{"formula": "strontium magnesium thallium chloride (SrMgTl2Cl6)", "sg": "R-3", "xc": "PBEsol", "volume [Å³ per atom]": 28}
{"formula": "CdAlPS", "sg": "R3m", "xc": "MS-PBEl", "hole mass (harmonic mean over directions) [m_e]": 0.382}